the (0 1 0) CrTi3CN3 surface in Cm, no. 8 (4.5 Å thick film) was studied in GGA-PBEsol, where its total magnetic moment per atom equals 0.05 Bohr magnetons per atom.